crystal; case; theory; remark; result
non-crystalline Ga-Zn oxide of metal composition Ga:Zn = 1:2; "O atom (bonded to 2 Ga and 1 Zn; 3.58 Å from the defect) at interstitial H (charge +1; as a hydroxyl; nearest metals Zn at 2.3 Å, Zn at 2.4 Å, Ga at 2.6 Å, Zn at 2.7 Å and Zn at 3.1 Å)"; LAK on r²SCAN geometries; "such values missed their lab check; a learned potential made the glass; includes a lasting rearrangement of the glass"; C_Q (e²qQ/h) of ¹⁷O 3.58 MHz
a-In–Ga–Zn–O with cation ratio In:Ga:Zn = 3:2:1; O atom (bonded to 2 In and 1 Ga at 2.00 to 2.18 Å), defect-free, melt-quenched sample 8; r²SCAN; "such values missed their lab check; a learned potential made the glass"; "C_Q (e²qQ/h) of ¹⁷O 4.93 MHz; quadrupolar asymmetry 0.70"